First-principles data

With vdW-DF3-opt1, we obtain for AuSbAs2 in I-42d a N(E) within ~0.2 eV of EF of 0.241 states/eV per atom.
Calculations on TiMnPt2 in I4/mmm with PBEsol+SOC yield a N(E) within ~0.2 eV of EF of 0.804 states/eV per atom, a largest local magnetic moment (spin contribution) of 3.374 μB and a largest orbital moment magnitude on any atom of 0.029 μB.
Calculations on Pd3Mg in I4/mmm with HSE12s yield a N(E) within ~0.2 eV of EF of 0.240 states/eV per atom and a mean carrier speed at the Fermi energy of 4.958 10⁵ m/s.
Calculations on Hf2ZrNbN4 in Pmmm with HSE06 yield a N(E) within ~0.2 eV of EF of 0.315 states/eV per atom.